| formula | space group | case | theory | result |
|---|---|---|---|---|
| Y<sub>4</sub>Ga<sub>4</sub>O<sub>11</sub> | #1 | - | r²SCAN | lattice thermal conductivity along a at 300 K by the Boltzmann equation in r2SCAN 2.98 W/(m K); lattice thermal conductivity along b at 300 K by the Boltzmann equation in r2SCAN 2.84 W/(m K); lattice thermal conductivity along c at 300 K by the Boltzmann equation in r2SCAN 3.31 W/(m K); free path beyond which half of the heat is carried at 300 K by the Boltzmann equation in r2SCAN 23.1 nm; mean lattice thermal conductivity with one isotope of each element at 300 K by the Boltzmann equation in r2SCAN 3.05 W/(m K); share of the heat-carrying phonons' scattering that is by four-phonon collisions at 300 K by the Boltzmann equation in r2SCAN 10.3 % |
| BiScO<sub>4</sub> | #65 | wavelength: 580, thickness: 500, diameter: 5, bias: 0, gap: HSE06, bands: semilocal | AMSET (on r2SCAN's bands) | mobility of electrons in the photodiode 253.4 cm²/(V s); mobility of holes in the photodiode 16.0 cm²/(V s) |
| K<sub>2</sub>CdO<sub>2</sub> | #60 | - | HSE06 | energy of formation -1.11 eV/atom |
| Mn<sub>5</sub>Ni<sub>8</sub>Sn<sub>3</sub> | #221 | - | r²SCAN | volume 13.4 Å³/atom |